Li$_3$Pd (Fm$\bar{3}$m, #225), r2SCAN structure / r²SCAN+SOC / Fermi velocity averaged over the Fermi surface 8.94 ×10⁵ m/s